[r2SCAN and r2SCAN+rVV10] TiO₇I₂ (space group #36) (remark: signs depend on the cell's orientation): r33 = 25.2 pm/V, r13 = 7.64 pm/V, r51 = 3.84 pm/V, r23 = 2.08 pm/V, r42 = 1.20 pm/V
[DFT-r2SCAN] Al₅CuSe₈ (space group #5) (remark: signs depend on the cell's orientation): r41 = -0.30 pm/V, r63 = -0.30 pm/V
[DFT-r2SCAN] Al₂BiLaO₆ (space group #44) (remark: signs depend on the cell's orientation): r51 = 34.0 pm/V, r33 = 12.8 pm/V, r13 = 9.66 pm/V, r42 = 5.08 pm/V, r23 = 2.20 pm/V
[r2SCAN and r2SCAN+rVV10] C2H6N4O4PRb (space group Fdd2) (remark: signs depend on the cell's orientation): r42 = 1.51 pm/V, r51 = -1.31 pm/V, r13 = -1.30 pm/V, r23 = 0.71 pm/V, r33 = -0.08 pm/V
[DFT-r2SCAN] Tm(HCO₂)₃ (space group #160) (remark: signs depend on the cell's orientation): r22 = -2.19 pm/V, r51 = -1.16 pm/V, r33 = 1.12 pm/V, r13 = -0.64 pm/V
[DFT-r2SCAN] Ag₂Y₂Se₃S (space group #8) (remark: signs depend on the cell's orientation): r62 = 0.17 pm/V, r51 = 0.17 pm/V, r13 = -0.10 pm/V, r21 = -0.07 pm/V
[r2SCAN and r2SCAN+rVV10] SnZnBaS₄ (space group #43) (remark: signs depend on the cell's orientation): r42 = -2.26 pm/V, r23 = -1.77 pm/V, r33 = 1.26 pm/V, r13 = 1.11 pm/V, r51 = 1.08 pm/V
[r2SCAN and r2SCAN+rVV10] WCu₂S₄ (space group #111) (remark: signs depend on the cell's orientation): r41 = -1.23 pm/V, r63 = -0.62 pm/V
[DFT-r2SCAN] RbB₃O₅ (space group #19) (remark: signs depend on the cell's orientation): r52 = -0.57 pm/V, r63 = -0.45 pm/V, r41 = -0.44 pm/V
[r2SCAN and r2SCAN+rVV10] pseudocubic In₂CdSe₄ (remark: signs depend on the cell's orientation): r63 = -4.33 pm/V, r41 = -3.98 pm/V
[DFT-r2SCAN] Al₂AuCuO₄ (space group #187) (remark: signs depend on the cell's orientation): r22 = -0.02 pm/V
[DFT-r2SCAN] Lu3TaO7 (space group C2221) (remark: signs depend on the cell's orientation): r41 = 0.77 pm/V, r63 = -0.69 pm/V, r52 = 0.08 pm/V
[DFT-r2SCAN] Bi₂Sr₆O₁₁ (space group #1) (remark: signs depend on the cell's orientation): r61 = -0.18 pm/V, r51 = -0.17 pm/V, r12 = -0.17 pm/V, r62 = 0.16 pm/V, r33 = -0.06 pm/V, r52 = 0.06 pm/V
[DFT-r2SCAN] NH₄BePO₄ (space group #33) (remark: signs depend on the cell's orientation): r13 = -0.92 pm/V, r33 = 0.74 pm/V, r42 = 0.20 pm/V, r23 = 0.15 pm/V, r51 = -0.14 pm/V
[r2SCAN and r2SCAN+rVV10] BaTeS₂ (space group #44) (remark: signs depend on the cell's orientation): r51 = 4.30 pm/V, r33 = 2.28 pm/V, r42 = 1.97 pm/V, r13 = 1.49 pm/V, r23 = 0.61 pm/V
[r2SCAN and r2SCAN+rVV10] BiCu2AlSe4 (space group I-42m) (remark: signs depend on the cell's orientation): r41 = 2.98 pm/V, r63 = 1.29 pm/V
[DFT-r2SCAN] BeZnS₂ (space group #31) (remark: signs depend on the cell's orientation): r42 = -0.81 pm/V, r23 = -0.76 pm/V, r51 = 0.63 pm/V, r13 = 0.63 pm/V, r33 = -0.04 pm/V
[r2SCAN and r2SCAN+rVV10] ordered Mg₀.₅Zn₀.₅Te (space group #156) (remark: signs depend on the cell's orientation): r33 = -2.61 pm/V, r22 = 1.89 pm/V, r13 = 1.43 pm/V, r51 = 1.19 pm/V
[DFT-r2SCAN] Hf₇CeO₁₆ (space group #1) (remark: signs depend on the cell's orientation): r41 = -0.44 pm/V, r63 = -0.43 pm/V, r11 = -0.43 pm/V, r23 = 0.40 pm/V, r22 = 0.27 pm/V, r42 = 0.24 pm/V
[DFT-r2SCAN] half-Heusler ZnLiP (remark: signs depend on the cell's orientation): r41 = 3.77 pm/V
[r2SCAN and r2SCAN+rVV10] ordered Hf₀.₅Zr₀.₅S₃ (space group #6) (remark: signs depend on the cell's orientation): r23 = 0.05 pm/V, r51 = 0.04 pm/V, r21 = -0.01 pm/V, r62 = 0.00 pm/V
[r2SCAN and r2SCAN+rVV10] boehmite (AlO₂H) (space group #36) (remark: signs depend on the cell's orientation): r42 = -2.06 pm/V, r23 = -1.60 pm/V, r33 = -1.22 pm/V, r13 = -0.34 pm/V, r51 = 0.10 pm/V
[DFT-r2SCAN] Ag2Ga2Se3S (space group C2) (remark: signs depend on the cell's orientation): r12 = 3.12 pm/V, r32 = -2.97 pm/V, r43 = -2.96 pm/V, r61 = 2.76 pm/V, r63 = -2.42 pm/V, r52 = -2.31 pm/V
[DFT-r2SCAN] Cu2ZnSiTe3S (space group Cm) (remark: signs depend on the cell's orientation): r31 = 1.38 pm/V, r21 = 0.75 pm/V, r11 = 0.74 pm/V, r62 = 0.60 pm/V
[r2SCAN and r2SCAN+rVV10] BiAgSeS (space group #186) (remark: signs depend on the cell's orientation): r51 = 3.88 pm/V, r33 = -0.76 pm/V, r13 = 0.21 pm/V
[DFT-r2SCAN] ZnBaF₄ (space group #36) (remark: signs depend on the cell's orientation): r42 = 1.31 pm/V, r33 = -1.20 pm/V, r13 = -0.66 pm/V, r23 = 0.52 pm/V, r51 = 0.12 pm/V
[r2SCAN and r2SCAN+rVV10] BaAu2SiSeS3 (space group P1) (remark: signs depend on the cell's orientation): r23 = -0.21 pm/V, r13 = 0.20 pm/V, r52 = -0.18 pm/V, r61 = 0.10 pm/V, r22 = 0.09 pm/V, r11 = -0.03 pm/V
[DFT-r2SCAN] RuSi₄P₄ (space group #1) (remark: signs depend on the cell's orientation): r51 = 0.12 pm/V, r13 = 0.08 pm/V, r62 = 0.06 pm/V, r43 = 0.05 pm/V, r61 = 0.03 pm/V, r31 = -0.02 pm/V
[DFT-r2SCAN] MgS (space group #160) (remark: signs depend on the cell's orientation): r33 = 0.72 pm/V, r13 = -0.22 pm/V, r51 = -0.19 pm/V, r22 = -0.08 pm/V
[DFT-r2SCAN] TiCaSi₂O₇ (space group #5) (remark: signs depend on the cell's orientation): r41 = 6.65 pm/V, r43 = -3.78 pm/V, r32 = -3.75 pm/V, r52 = 2.26 pm/V, r63 = 2.11 pm/V, r12 = -1.94 pm/V
[r2SCAN and r2SCAN+rVV10] Ge₂O₇S (space group #31) (remark: signs depend on the cell's orientation): r33 = 2.87 pm/V, r23 = -2.15 pm/V, r51 = 0.99 pm/V, r42 = -0.81 pm/V, r13 = 0.73 pm/V
[DFT-r2SCAN] tetragonal TiPbO₃ (space group #99) (remark: signs depend on the cell's orientation): r51 = 15.4 pm/V, r13 = 7.83 pm/V, r33 = 2.78 pm/V